Computed values

gaseous ZnCl(Me-amd), name: chloro(N,N'-dimethylacetamidinato)zinc by ωB97X-D3(BJ) -> Hirshfeld charge on Zn 0.52 e, Hirshfeld charge on Cl -0.35 e, Hirshfeld charge on the N,N'-dimethylacetamidinato ligand -0.17 e
gaseous Zn(Me-amd)2⁺, doublet, cation of: bis(N,N'-dimethylacetamidinato)zinc by ωB97X-D3(BJ) -> Hirshfeld charge on Zn 0.55 e, least positive Hirshfeld charge on one N,N'-dimethylacetamidinato ligand -0.11 e, most positive Hirshfeld charge on one N,N'-dimethylacetamidinato ligand 0.56 e, spin population (Hirshfeld) of the zinc atom 0.01, lowest Hirshfeld spin population on one N,N'-dimethylacetamidinato ligand 0.00, highest Hirshfeld spin population on one N,N'-dimethylacetamidinato ligand 0.99
gaseous ZnEt2(OH2)⁻, doublet, in loosely held pieces, anion of: aquadiethylzinc by ωB97X-D3(BJ) (remark: the ion is at best metastable) -> Hirshfeld charge on Zn 0.08 e, spin population (Hirshfeld) of the zinc atom 0.57
gaseous ZnCl2(py)⁺, doublet, cation of: dichloro(pyridine)zinc by ωB97X-D3(BJ) -> Hirshfeld charge on Zn 0.59 e, net charge on each Cl atom from Hirshfeld population analysis -0.04 e, Hirshfeld charge on the pyridine ligand 0.48 e, spin population (Hirshfeld) of the zinc atom 0.01, Hirshfeld spin population per Cl atom 0.50, Hirshfeld spin population on the pyridine ligand 0.00